Relaxed structures from a DFT study of RuO4 adsorbed on bare Cu(100)

They can include metastable forms and reference structures, such as a clean host or a free molecule. Learned potentials proposed many of the starting structures, and made any amorphous part.

A slab (Cu64O4Ru), relaxed in r2SCAN+rVV10 with the first 32 atoms held:
69
Lattice="10.07 0 0 0 10.07 0 0 0 22" pbc="T T F"
Cu 1.259 1.259 5
Cu 3.776 1.259 5
Cu 6.294 1.259 5
Cu 8.811 1.259 5
Cu 1.259 3.776 5
Cu 3.776 3.776 5
Cu 6.294 3.776 5
Cu 8.811 3.776 5
Cu 1.259 6.294 5
Cu 3.776 6.294 5
Cu 6.294 6.294 5
Cu 8.811 6.294 5
Cu 1.259 8.811 5
Cu 3.776 8.811 5
Cu 6.294 8.811 5
Cu 8.811 8.811 5
Cu 0 0 6.78
Cu 2.518 0 6.78
Cu 5.035 0 6.78
Cu 7.553 0 6.78
Cu 0 2.518 6.78
Cu 2.518 2.518 6.78
Cu 5.035 2.518 6.78
Cu 7.553 2.518 6.78
Cu 0 5.035 6.78
Cu 2.518 5.035 6.78
Cu 5.035 5.035 6.78
Cu 7.553 5.035 6.78
Cu 0 7.553 6.78
Cu 2.518 7.553 6.78
Cu 5.035 7.553 6.78
Cu 7.553 7.553 6.78
Cu 1.257 6.295 8.509
Cu 1.234 8.828 8.537
Cu 3.782 1.246 8.553
Cu 1.256 1.259 8.568
Cu 6.309 1.255 8.564
Cu 8.809 1.258 8.572
Cu 1.251 3.781 8.569
Cu 3.787 3.791 8.593
Cu 6.282 3.788 8.588
Cu 8.825 3.788 8.6
Cu 3.788 6.295 8.592
Cu 6.266 6.3 8.615
Cu 8.825 6.288 8.595
Cu 3.797 8.802 8.572
Cu 6.278 8.792 8.598
Cu 8.821 8.798 8.594
Cu 2.429 7.655 10.221
Cu 2.515 0.041 10.317
Cu 5.062 0.035 10.312
Cu 7.559 0 10.321
Cu 10.064 0.003 10.308
Cu 0.005 2.506 10.314
Cu 2.53 2.479 10.294
Cu 5.041 2.472 10.299
Cu 7.555 2.508 10.316
Cu 2.487 4.924 10.33
Cu 7.573 5.019 10.316
Cu 7.582 7.563 10.311
Cu 10.057 5.024 10.422
Cu 10.045 7.549 10.415
Cu 5.041 4.924 10.456
Cu 5.1 7.645 10.54
O 1.383 6.272 11.37
O 3.466 8.046 11.781
O 5.132 6.16 11.872
Ru 3.273 6.224 12.332
O 2.996 5.598 13.835

A slab (Cu64O4Ru, net moment 0.9 μB), relaxed in r2SCAN+rVV10 with the first 32 atoms held:
69
Lattice="10.07 0 0 0 10.07 0 0 0 22" pbc="T T F"
Cu 1.259 1.259 5
Cu 3.776 1.259 5
Cu 6.294 1.259 5
Cu 8.811 1.259 5
Cu 1.259 3.776 5
Cu 3.776 3.776 5
Cu 6.294 3.776 5
Cu 8.811 3.776 5
Cu 1.259 6.294 5
Cu 3.776 6.294 5
Cu 6.294 6.294 5
Cu 8.811 6.294 5
Cu 1.259 8.811 5
Cu 3.776 8.811 5
Cu 6.294 8.811 5
Cu 8.811 8.811 5
Cu 0 0 6.78
Cu 2.518 0 6.78
Cu 5.035 0 6.78
Cu 7.553 0 6.78
Cu 0 2.518 6.78
Cu 2.518 2.518 6.78
Cu 5.035 2.518 6.78
Cu 7.553 2.518 6.78
Cu 0 5.035 6.78
Cu 2.518 5.035 6.78
Cu 5.035 5.035 6.78
Cu 7.553 5.035 6.78
Cu 0 7.553 6.78
Cu 2.518 7.553 6.78
Cu 5.035 7.553 6.78
Cu 7.553 7.553 6.78
Cu 6.294 6.298 8.544
Cu 3.796 1.245 8.594
Cu 6.294 1.224 8.62
Cu 8.792 1.245 8.594
Cu 1.259 1.278 8.563
Cu 1.259 3.772 8.57
Cu 3.795 3.79 8.601
Cu 6.294 3.795 8.594
Cu 8.793 3.79 8.601
Cu 1.259 6.279 8.552
Cu 3.787 6.278 8.563
Cu 8.802 6.278 8.563
Cu 1.259 8.821 8.552
Cu 3.78 8.824 8.56
Cu 6.294 8.82 8.576
Cu 8.808 8.824 8.56
Cu 0.035 0.02 10.291
Cu 2.483 0.02 10.291
Cu 0 2.526 10.317
Cu 2.518 2.526 10.317
Cu 5.034 2.516 10.313
Cu 7.555 2.516 10.313
Cu 0.01 5.034 10.306
Cu 2.508 5.034 10.306
Cu 0.047 7.545 10.278
Cu 2.471 7.545 10.278
Cu 4.933 7.516 10.271
Cu 7.655 7.516 10.271
Cu 5.021 5.018 10.431
Cu 7.567 5.018 10.432
Cu 5.011 0.033 10.457
Cu 7.577 0.033 10.457
O 6.294 6.098 11.631
O 4.943 8.685 11.799
O 7.646 8.685 11.798
Ru 6.294 7.717 12.71
O 6.294 7.774 14.371

A slab (Cu64O4Ru), relaxed in rev-vdW-DF2 with the first 32 atoms held:
69
Lattice="10.204 0 0 0 10.204 0 0 0 22.2926" pbc="T T F"
Cu 1.276 1.276 5.067
Cu 3.826 1.276 5.067
Cu 6.378 1.276 5.067
Cu 8.928 1.276 5.067
Cu 1.276 3.826 5.067
Cu 3.826 3.826 5.067
Cu 6.378 3.826 5.067
Cu 8.928 3.826 5.067
Cu 1.276 6.378 5.067
Cu 3.826 6.378 5.067
Cu 6.378 6.378 5.067
Cu 8.928 6.378 5.067
Cu 1.276 8.928 5.067
Cu 3.826 8.928 5.067
Cu 6.378 8.928 5.067
Cu 8.928 8.928 5.067
Cu 0 0 6.87
Cu 2.551 0 6.87
Cu 5.102 0 6.87
Cu 7.653 0 6.87
Cu 0 2.551 6.87
Cu 2.551 2.551 6.87
Cu 5.102 2.551 6.87
Cu 7.653 2.551 6.87
Cu 0 5.102 6.87
Cu 2.551 5.102 6.87
Cu 5.102 5.102 6.87
Cu 7.653 5.102 6.87
Cu 0 7.653 6.87
Cu 2.551 7.653 6.87
Cu 5.102 7.653 6.87
Cu 7.653 7.653 6.87
Cu 6.378 6.374 8.649
Cu 6.378 1.24 8.74
Cu 1.276 1.297 8.669
Cu 3.847 1.265 8.706
Cu 8.908 1.265 8.706
Cu 1.276 3.823 8.681
Cu 3.849 3.839 8.716
Cu 6.378 3.844 8.714
Cu 8.907 3.839 8.715
Cu 1.276 6.361 8.663
Cu 3.834 6.356 8.669
Cu 8.921 6.356 8.669
Cu 1.276 8.938 8.663
Cu 3.824 8.947 8.662
Cu 6.378 8.945 8.677
Cu 8.932 8.947 8.662
Cu 0.036 0.022 10.422
Cu 2.516 0.022 10.422
Cu 0.01 5.1 10.443
Cu 2.542 5.1 10.443
Cu 0.044 7.645 10.408
Cu 2.508 7.645 10.408
Cu 5.009 7.622 10.365
Cu 7.746 7.622 10.365
Cu 5.099 2.545 10.455
Cu 7.657 2.545 10.455
Cu 0.001 2.559 10.452
Cu 2.55 2.559 10.452
Cu 5.073 0.02 10.595
Cu 7.683 0.02 10.595
Cu 5.088 5.096 10.577
Cu 7.667 5.096 10.577
O 6.378 6.143 11.818
O 5.016 8.743 11.939
O 7.74 8.742 11.939
Ru 6.378 7.793 12.851
O 6.378 7.774 14.526

A slab (Cu64O4Ru, net moment 0.6 μB), relaxed in vdW-DF2 with the first 32 atoms held:
69
Lattice="10.6168 0 0 0 10.6168 0 0 0 23.1946" pbc="T T F"
Cu 1.327 1.327 5.271
Cu 3.981 1.327 5.271
Cu 6.636 1.327 5.271
Cu 9.289 1.327 5.271
Cu 1.327 3.981 5.271
Cu 3.981 3.981 5.271
Cu 6.636 3.981 5.271
Cu 9.289 3.981 5.271
Cu 1.327 6.636 5.271
Cu 3.981 6.636 5.271
Cu 6.636 6.636 5.271
Cu 9.289 6.636 5.271
Cu 1.327 9.289 5.271
Cu 3.981 9.289 5.271
Cu 6.636 9.289 5.271
Cu 9.289 9.289 5.271
Cu 0 0 7.148
Cu 2.655 0 7.148
Cu 5.308 0 7.148
Cu 7.963 0 7.148
Cu 0 2.655 7.148
Cu 2.655 2.655 7.148
Cu 5.308 2.655 7.148
Cu 7.963 2.655 7.148
Cu 0 5.308 7.148
Cu 2.655 5.308 7.148
Cu 5.308 5.308 7.148
Cu 7.963 5.308 7.148
Cu 0 7.963 7.148
Cu 2.655 7.963 7.148
Cu 5.308 7.963 7.148
Cu 7.963 7.963 7.148
Cu 1.327 1.356 9.015
Cu 1.327 3.974 9.032
Cu 1.327 6.604 9.001
Cu 3.985 6.597 9.001
Cu 6.636 6.64 8.994
Cu 9.287 6.597 9.001
Cu 1.327 9.308 9.004
Cu 3.971 9.323 8.994
Cu 6.636 9.304 9.026
Cu 9.3 9.323 8.994
Cu 4.015 1.314 9.072
Cu 6.636 1.272 9.125
Cu 9.257 1.314 9.072
Cu 4.014 3.995 9.08
Cu 6.636 4.011 9.082
Cu 9.258 3.995 9.08
Cu 5.138 7.921 10.728
Cu 8.134 7.92 10.728
Cu 0.042 0.031 10.832
Cu 2.613 0.031 10.832
Cu 0.07 7.947 10.802
Cu 2.585 7.947 10.802
Cu 0.003 2.663 10.87
Cu 2.652 2.663 10.87
Cu 5.303 2.654 10.883
Cu 7.968 2.654 10.883
Cu 0.011 5.3 10.861
Cu 2.644 5.3 10.861
Cu 5.285 5.304 11.045
Cu 7.987 5.304 11.045
Cu 5.274 0.048 11.083
Cu 7.998 0.048 11.083
O 6.636 6.397 12.287
O 5.246 9.044 12.349
O 8.026 9.044 12.349
Ru 6.636 8.092 13.301
O 6.636 8.094 15.003
